Simulation summary

Zr$_{2}$CuP (space group Amm2) was studied in LDA, where its density of states within about 0.4 eV of the Fermi level equals 0.662 states/eV per atom.

The (100) face of cobalt distannide (CoSn$_{2}$) (space group I4/mcm) (thickness t = 6.3 Å) was studied in LDA, where its density of states within about 0.2 eV of the Fermi level equals 0.767 states/eV per atom.

Within r²SCAN+D3(BJ)-ATM, a neutral Ta-on-Al antisite (site 2 of 4) in TiTaPt2Al4 (space group Pmm2) (32-atom cell, from the pure elements) (remark: doubtful: it includes the strain energy of another functional's geometry) is found to have a formation energy of 0.09 eV.

Within HSE06, a neutral Te vacancy in Ag2HgSnS3Te (space group Cm) (32-atom cell) is found to have a mean outward shift of the defect site's first shell of neighbours of 0.216 Å and a largest shift of a host atom of 0.778 Å.

The (010) face of ordered WSi$_{1.5}$Ge$_{0.5}$ (space group Amm2) (thickness t = 4.6 Å) was studied in optB88-vdW (remark: doubtful), where its density of states within about 0.2 eV of the Fermi level equals 0.719 states/eV per atom.

The (100) face of Hf$_{2}$Zr$_{3}$Rh$_{3}$ (space group Immm) (thickness t = 8.5 Å) was studied in r²SCAN, where its work function equals 3.84 eV.

Within r²SCAN, gallium replacing manganese (next to 4 Co and 4 Mn) in Mn$_{2}$CoAl (space group F$\bar{4}$3m) (1 out of 16) is found to have a lattice constant a of 5.906 Å, a mean distance from the doped site to its 8 nearest neighbours of 2.494 Å and a change in volume per atom of -0.122 %.

Within LDA, a freestanding sheet of ZrSnS$_{2}$Se$_{2}$ (space group C2/m) (N = 2 layers) (remark: doubtful) is found to have a work function of 6.39 eV.